Formula & Symmetry & Case & Theory & Volume [Å³/atom] \\
\hline
MoRu4Co & R3 & -0.8% biaxial strain in the (0001) plane & PET-OMat-S (machine-learned potential) & 13.4 \\
hexagonal SrAl intermetallic & P6_3/mmc & - & BEEF-vdW & 36.9 \\